Simulation summary

a C dangling bond (backed by three Si) near the interface of SiO2 on the polar faces of 4H-SiC, 0.8 Å into the 4H-SiC from interface 2, the C face, (000-1), of 4H-SiC against SiO2, total charge +1, reaction: among the atoms of C-H + H on an anion, a step that breaks O-H and forms C-H / r²SCAN (remark: one path at one site in one model; the reactants have a lower arrangement; the same calculation in HSE06 missed its lab check) / E_init relative to the neutral dangling bond, gas-phase H2 and a separate hole at the 4H-SiC VBM: -2.39 eV